With VASP (PBEsol with hybrid band edges), we obtain for SnS doped to 10^20.11 cm⁻³ with sodium and grown at 500 °C with the anion chemical potential a fraction 1 of the way from the anion-poor to the anion-rich limit a log₁₀(p/cm⁻³) of 20.11, an acceptor ionization energy E_A of 0.00140 eV, a log10 of the compensating charge density in cm⁻³ of 15.3, a log10 of the solubility limit in cm⁻³ of 20.23 and a chemical potential excess over saturation of -0.0488 eV.
With the study of a defect (r2SCAN, against HSE06's band edges), we obtain for a P-for-S substitution (P(S)) in Li4SiTeS3 (Pnma) an E_f(defect) at E_F = (E_V + E_C)/2 for the most favorable chemical potentials of 1.26 eV.
With an optimally tuned hybrid with spin-orbit coupling, we obtain for BeAu2I4 (I41/a) a calculated bandgap of 3.74 eV.
With optB86b-vdW, we obtain for Si2O3Cl2 (C2) a magnetization M of 0.00 μB per atom.
With PBEsol, we obtain for HfGeAs (P4/nmm) a magnetization M of 0.00 μB per atom.
With VASP (mBJ), we obtain for 20 µm of 3C-AlGaN2, doped to 5.5e15 cm⁻³ a breakdown voltage of 5140 V, a critical field E_c of 3.70 MV/cm, a log10(J_tunnel) at V_BR of -11.4 A/cm² and a field strength for an electron impact ionisation rate of 10⁴ per cm of 4.12 MV/cm.
With r2SCAN, we obtain for TlCaI3 (C2/m) an E_f of -1.40 eV/atom.
With r2SCAN+U, at the ground state's structure, we obtain for γ-Ca2SiO4 (Pnma) an estimated energy gap from the Eu²⁺ 5d level to the bottom of the conduction band of 0.83 eV.
With HSE06+D3, we obtain for CdGa2SeS3 (P2) a calculated E_g (direct) of 3.10 eV and a calculated density of 4.50 g/cm3.
Calculations on CsLaOs4P4 (P4/mmm) with PBE yield a V/N of 20.9 Å3/atom.
Calculations on ATO-framework AlPO4 at T = 345 K and P = 8 bar (CF4 alone) with our DFT code (r2SCAN-D4) yield an adsorption heat of 33.3 kJ mol⁻¹.
With VASP (PBEsol with hybrid band edges), we obtain for AlN, doped with 10^17 cm⁻³ Mg, grown at 1400 °C with anion share 1 an acceptor ionization energy E_A of 1.22 eV.